formula	case	theory	remark	intensity-weighted band centre (harmonic) [1/cm]
α-cristobalite SiO2(101) with 4.9 single silanols per nm²	band of the Si-O stretch of OH bonded to Si (mixed with the bend of OH bonded to Si; motion of the slab's own bonds; 7 modes per cell) at the reacting site before the step O-H* + Si(nPr)(OMe)3 → O-Si(OMe)3* + C3H8, 1.6 nm² cell	DFT (PBEsol)	such values missed their lab check in r2SCAN+rVV10	907